First-principles data

Rb3TmO3 (C2/m, monoclinic) was studied in r2SCAN, where its D_calc equals 4.80 g cm⁻³ and its formation energy with respect to competing phases equals 49 meV per atom. K2Te2O7 (Imma, orthorhombic) was studied in r2SCAN, where its D_calc equals 4.86 g cm⁻³, its formation energy with respect to competing phases equals -13 meV per atom and its crystal binding energy relative to isolated atoms equals 3.74 eV per atom. Within r2SCAN, W2ReB2 (P4/mnc) is found to have a D_calc of 16.93 g cm⁻³, a crystal binding energy relative to isolated atoms of 7.43 eV per atom and a density of states at the Fermi level of 0.62 per eV per atom. Within r²SCAN+U, BaLaCr2O6 (P4/mmm, tetragonal) is found to have a D_calc of 6.68 g cm⁻³. Ba3PH3 (Pm-3m, cubic) was studied in r²SCAN+rVV10, where its D_calc equals 3.19 g cm⁻³, its formation energy with respect to competing phases equals 263 meV per atom and its crystal binding energy relative to isolated atoms equals 3.09 eV per atom. Within r2SCAN, K3AlF6 (Fm-3m) is found to have a D_calc of 2.75 g cm⁻³, a formation energy with respect to competing phases of 18 meV per atom and a crystal binding energy relative to isolated atoms of 4.56 eV per atom. Within r2SCAN, TlBa2TeO6 (R-3, rhombohedral) is found to have a D_calc of 7.41 g cm⁻³, a formation energy with respect to competing phases of 7 meV per atom, a crystal binding energy relative to isolated atoms of 4.53 eV per atom and a density of states at the Fermi level of 0.12 per eV per atom. Within r²SCAN+rVV10, RbBr3 (rubidium tribromide) (Pnma, orthorhombic) is found to have a D_calc of 3.97 g cm⁻³ and a crystal binding energy relative to isolated atoms of 2.38 eV per atom. Within r2SCAN, Ti3O (P-31m) is found to have a D_calc of 4.90 g cm⁻³, a formation energy with respect to competing phases of 15 meV per atom, a crystal binding energy relative to isolated atoms of 5.73 eV per atom and a density of states at the Fermi level of 0.65 per eV per atom. VCrP (P4/nmm, tetragonal) (ISPIN = 1) was studied in PBE, where its D_calc equals 6.07 g cm⁻³, its crystal binding energy relative to isolated atoms equals 4.95 eV per atom and its density of states at the Fermi level equals 1.04 per eV per atom. Within r²SCAN+rVV10, Cs2KCdCl5 (Ima2, orthorhombic) is found to have a D_calc of 3.22 g cm⁻³, a formation energy with respect to competing phases of 41 meV per atom and a crystal binding energy relative to isolated atoms of 3.18 eV per atom. Within r²SCAN+U, Cs3Ni2AsO2(AsO4)2 (P1) is found to have a D_calc of 4.49 g cm⁻³ and a formation energy with respect to competing phases of 17 meV per atom. Na2Ca3V2F12 (Cm, monoclinic) was studied in r²SCAN+U, where its D_calc equals 3.13 g cm⁻³. Ba2GdNbO6 (barium gadolinium niobate) (I4/m, tetragonal) was studied in PBE, where its D_calc equals 6.60 g cm⁻³, its formation energy with respect to competing phases equals -27 meV per atom and its crystal binding energy relative to isolated atoms equals 6.38 eV per atom. TiRe2Si (Fm-3m) was studied in PBE, where its D_calc equals 13.12 g cm⁻³, its formation energy with respect to competing phases equals 254 meV per atom, its crystal binding energy relative to isolated atoms equals 6.67 eV per atom and its density of states at the Fermi level equals 0.77 per eV per atom. BeMnSiO4 (Pc, monoclinic) was studied in r²SCAN+U, where its D_calc equals 3.41 g cm⁻³ and its formation energy with respect to competing phases equals 12 meV per atom.